tin mercury selenide (Sn5HgSe6) (space group C2/m, no. 12); vdW-DF-C09 (remark: doubtful: it includes the strain energy of another functional's geometry); energy of formation -0.47 eV/atom
intermetallic Sc4IrCo2 (space group R-3m, no. 166); optPBE-vdW (remark: doubtful: it includes the strain energy of another functional's geometry); energy of formation -0.52 eV/atom
hafnium zirconium molybdenum carbide (HfZr2MoC4) (space group R3m, no. 160); BLYP (remark: doubtful: it includes the strain energy of another functional's geometry); energy of formation -0.80 eV/atom
AsP5 (space group Cm); r2SCAN-L (remark: doubtful: it includes the strain energy of another functional's geometry); energy of formation 0.03 eV/atom
Ge2SSb4Te7 (space group Pm, no. 6); PET-OMat-S (machine-learned potential) (remark: doubtful: it includes the strain energy of another functional's geometry); energy of formation -0.10 eV/atom
β-Sr2SiO4 (space group P21/c); DFT-PBEsol; energy of formation -3.13 eV/atom; vs observed: formation enthalpy = -2329 kJ/mol (monoclinic)
intermetallic CoNi3Cu2 (space group P4mm, no. 99); DFT (LDA) (remark: doubtful: it includes the strain energy of another functional's geometry); energy of formation 0.07 eV/atom
intermetallic Sc3Ti3FeBi2 (space group P-62m, no. 189); PET-OMat-S (machine-learned potential); energy of formation -0.36 eV/atom
Fe4Te3SeS4 (space group Cm); DFT-PBEsol; energy of formation -0.37 eV/atom
S2SeSr6Te3 (space group C2, no. 5); DFT-r2SCAN; energy of formation -2.19 eV/atom
MoS3TaTe (space group P2/m, no. 10), two-dimensional structure, 1L; r2SCAN+rVV10; energy of formation -0.86 eV/atom
gallium aluminum arsenide (Ga2AlAs3) (space group P31m, no. 157); DFT (LDA) (remark: doubtful: it includes the strain energy of another functional's geometry); energy of formation -0.35 eV/atom